With r2SCAN, we obtain for tetragonal GaIn4Ag15 [P4/mmm] an Ag 4d PDOS at EF (states/eV/Ag atom) of 0.044, an In 5s PDOS at EF (states/eV/In atom) of 0.10, an In 5p PDOS at EF (states/eV/In atom) of 0.52, a Ga 4s PDOS at EF (states/eV/Ga atom) of 0.097 and a Ga 4p PDOS at EF (states/eV/Ga atom) of 0.58.

With r2SCAN, we obtain for Pd8GaSb2 [Immm] a Pd 4d PDOS at EF (states/eV/Pd atom) of 0.21, a Ga 4s PDOS at EF (states/eV/Ga atom) of 0.061, a Ga 4p PDOS at EF (states/eV/Ga atom) of 0.30, a Sb 5s PDOS at EF (states/eV/Sb atom) of 0.060 and a Sb 5p PDOS at EF (states/eV/Sb atom) of 0.38.

With r2SCAN, we obtain for monoclinic Au2Cu2Pd3 [C2/m] a Pd 4d PDOS at EF (states/eV/Pd atom) of 0.43, a Cu 3d PDOS at EF (states/eV/Cu atom) of 0.095 and an Au 5d PDOS at EF (states/eV/Au atom) of 0.096.

With r2SCAN, we obtain for orthorhombic Pd3B [Imm2] a Pd 4d PDOS at EF (states/eV/Pd atom) of 0.22 and a B 2p PDOS at EF (states/eV/B atom) of 0.22.

With r2SCAN+rVV10, we obtain for monoclinic U2Tl3NaTe6 [C2/m] a Tl 6s PDOS at EF (states/eV/Tl atom) of 0.003, a Tl 6p PDOS at EF (states/eV/Tl atom) of 0.013, a U 6d PDOS at EF (states/eV/U atom) of 0.064, a U 5f PDOS at EF (states/eV/U atom) of 0.83, a Te 5s PDOS at EF (states/eV/Te atom) of 0.003 and a Te 5p PDOS at EF (states/eV/Te atom) of 0.049.

Calculations on orthorhombic RuCo6Mn5 [Cmmm] with r2SCAN yield a Mn 3d PDOS at EF (states/eV/Mn atom) of 0.61, a Co 3d PDOS at EF (states/eV/Co atom) of 0.57 and a Ru 4d PDOS at EF (states/eV/Ru atom) of 0.83.

With r2SCAN+U, we obtain for KV2(P2O7)2 [P-1] a V 3d PDOS at EF (states/eV/V atom) of 1.01, a P 3p PDOS at EF (states/eV/P atom) of 0.010 and an O 2p PDOS at EF (states/eV/O atom) of 0.038.

With r2SCAN, we obtain for SrRu2IrGa4 [R-3m] a Sr 4d PDOS at EF (states/eV/Sr atom) of 0.24, a Ru 4d PDOS at EF (states/eV/Ru atom) of 0.99, an Ir 5d PDOS at EF (states/eV/Ir atom) of 0.59, a Ga 4s PDOS at EF (states/eV/Ga atom) of 0.019 and a Ga 4p PDOS at EF (states/eV/Ga atom) of 0.20.

With r2SCAN, we obtain for Au2CuGe [P4/mmm] an Au 5d PDOS at EF (states/eV/Au atom) of 0.085, a Cu 3d PDOS at EF (states/eV/Cu atom) of 0.093, a Ge 4s PDOS at EF (states/eV/Ge atom) of 0.069 and a Ge 4p PDOS at EF (states/eV/Ge atom) of 0.39.

Calculations on monoclinic Sn2MgAgSe4 [P2/m] with r2SCAN yield an Ag 4d PDOS at EF (states/eV/Ag atom) of 0.071, a Sn 5s PDOS at EF (states/eV/Sn atom) of 0.18, a Sn 5p PDOS at EF (states/eV/Sn atom) of 0.036 and a Se 4p PDOS at EF (states/eV/Se atom) of 0.21.

Calculations on CoPtSn4 [R-3m] with r2SCAN yield a Co 3d PDOS at EF (states/eV/Co atom) of 0.36, a Pt 5d PDOS at EF (states/eV/Pt atom) of 0.091, a Sn 5s PDOS at EF (states/eV/Sn atom) of 0.046 and a Sn 5p PDOS at EF (states/eV/Sn atom) of 0.18.

Calculations on cubic InIrTb4 [F-43m] with r2SCAN yield a Tb 5d PDOS at EF (states/eV/Tb atom) of 0.65, an Ir 5d PDOS at EF (states/eV/Ir atom) of 0.18, an In 5s PDOS at EF (states/eV/In atom) of 0.013 and an In 5p PDOS at EF (states/eV/In atom) of 0.38.